crystal, system, theory, remark, result
amorphous In-Ga-Zn oxide (In:Ga:Zn = 2:3:1), "O atom (bonded to 1 In, 1 Ga and 1 Zn; 2.84 Å from the defect) at interstitial H (charge -1; as H on metal; nearest metals Zn at 1.6 Å, Ga at 1.9 Å, Zn at 2.3 Å, Ga at 2.8 Å and Ga at 3.0 Å)", r2SCAN, such values missed their lab check; a learned potential made the glass; usually not the lowest form at this charge, quadrupole coupling C_Q of ¹⁷O 4.19 MHz; field-gradient asymmetry η 0.57
a-In–Ga–Zn–O with cation ratio In:Ga:Zn = 5:1:6, "O atom (bonded to 1 In, 1 Ga and 1 Zn; to 2 In, 1 Ga and 1 Zn without the defect; 2.42 Å from the defect) at interstitial H (charge +1; as a hydroxyl; nearest metals In at 2.6 Å, In at 2.6 Å, In at 2.7 Å, In at 2.8 Å and Zn at 3.5 Å)", r2SCAN, such values missed their lab check; a learned potential made the glass; includes a lasting rearrangement of the glass, quadrupole coupling C_Q of ¹⁷O 5.18 MHz; field-gradient asymmetry η 0.17
a-In–Ga–Zn–O with cation ratio In:Ga:Zn = 2:1:1, "O atom (bonded to 1 In, 2 Ga and 1 Zn; 3.65 Å from the defect) at interstitial H (charge -1; as a hydroxyl; nearest metals Ga at 2.4 Å, Ga at 2.7 Å, In at 2.7 Å, Ga at 2.8 Å and Ga at 3.1 Å)", HSE06 on r2SCAN geometries, "such values missed their lab check; a learned potential made the glass; the structure isn't a minimum in HSE06; it may ionize in a larger cell; metals trap two of the electrons, and in HSE06 such forms are almost never as stable as charge +1", quadrupole coupling C_Q of ¹⁷O -2.00 MHz
a-In–Ga–Zn–O with cation ratio In:Ga:Zn = 2:1:2, "O atom (bonded to 3 In and 1 Ga; 2.97 Å from the defect) at interstitial H (charge -1; as a hydroxyl; nearest metals Zn at 2.4 Å, In at 2.5 Å, Zn at 2.7 Å, Zn at 2.7 Å and In at 2.9 Å)", LAK on r2SCAN geometries, "such values missed their lab check; a learned potential made the glass; metals trap two of the electrons, and in HSE06 such forms are almost never as stable as charge +1; includes a lasting rearrangement of the glass", quadrupole coupling C_Q of ¹⁷O 3.21 MHz
a-InGaZnO4 at a low density of 5.53 g/cm³, "O atom (bonded to 1 In and 2 Ga at 1.92 to 2.12 Å), non-defective cell, melt-quench realization 6", r2SCAN with semicore states, such values missed their lab check; a learned potential made the glass, quadrupole coupling C_Q of ¹⁷O 6.49 MHz
a-In–Ga–Zn–O with cation ratio In:Ga:Zn = 2:2:1, "O atom (bonded to 3 Ga at 1.87 to 1.95 Å), non-defective cell, melt-quench realization 7", LAK on r2SCAN geometries, such values missed their lab check; a learned potential made the glass, quadrupole coupling C_Q of ¹⁷O 6.09 MHz
amorphous In-Ga oxide (In:Ga = 3:1), "O atom (bonded to 2 In and 1 Ga; 2.84 Å from the defect) at interstitial H (charge -1; as H on metal; nearest metals In at 1.9 Å, In at 2.0 Å, Ga at 2.8 Å, Ga at 3.2 Å and In at 3.4 Å)", HSE06 on r2SCAN geometries, such values missed their lab check; a learned potential made the glass; usually not the lowest form at this charge, quadrupole coupling C_Q of ¹⁷O 5.13 MHz
a-In–Ga–Zn–O with cation ratio In:Ga:Zn = 4:1:1, "O atom (bonded to 2 In and 2 Ga; 3.69 Å from the defect) at an O vacancy (charge +2; the missing O was bonded to 3 In and 1 Zn; nearest metals Zn at 2.1 Å, In at 2.4 Å, In at 2.7 Å, In at 2.8 Å and Ga at 3.2 Å)", r2SCAN, such values missed their lab check; a learned potential made the glass; includes a lasting rearrangement of the glass, quadrupole coupling C_Q of ¹⁷O 3.44 MHz; field-gradient asymmetry η 0.32
amorphous In-Ga oxide (In:Ga = 1:1), "O atom (bonded to 2 In and 1 Ga at 1.88 to 2.12 Å), defect-free, quenched sample 1", LAK on r2SCAN geometries, such values missed their lab check; a learned potential made the glass, quadrupole coupling C_Q of ¹⁷O 5.66 MHz
a-InGaO (In:Ga = 2:1), "O atom (bonded to 2 In and 2 Ga; 3.12 Å from the defect) at an O vacancy holding one H (charge +1; as H on metal; the missing O was bonded to 2 In and 1 Ga; nearest metals Ga at 1.9 Å, In at 2.0 Å, In at 2.1 Å, Ga at 3.4 Å and In at 3.6 Å)", LAK on r2SCAN geometries, such values missed their lab check; a learned potential made the glass, quadrupole coupling C_Q of ¹⁷O 2.91 MHz
a-InZnO (In:Zn = 1:3), "O atom (bonded to 1 In and 3 Zn; 3.44 Å from the defect) at an O vacancy holding two H (charge 0; as two H on metals; the missing O was bonded to 1 In and 3 Zn; nearest metals Zn at 2.1 Å, Zn at 2.1 Å, Zn at 2.3 Å, In at 2.3 Å and Zn at 3.2 Å)", HSE06 on r2SCAN geometries, such values missed their lab check; a learned potential made the glass, quadrupole coupling C_Q of ¹⁷O 3.67 MHz
amorphous In-Ga-Zn oxide (In:Ga:Zn = 1:1:2), "O atom (bonded to 2 Ga and 2 Zn; 3.57 Å from the defect) at interstitial H (charge +1; as a hydroxyl; nearest metals Zn at 2.3 Å, Zn at 2.6 Å, Zn at 2.6 Å, In at 2.7 Å and In at 2.8 Å)", HSE06 on r2SCAN geometries, such values missed their lab check; a learned potential made the glass, quadrupole coupling C_Q of ¹⁷O 3.01 MHz